Calculated properties

Within rVV10, Gd5Si3 in P63/mcm is found to have a cell parameter a of 8.599 angstrom and a c of 6.427 angstrom. Experiment gives Gd5Si3 (P63/mcm) a = 8.507 Å (Mn5Si3 type).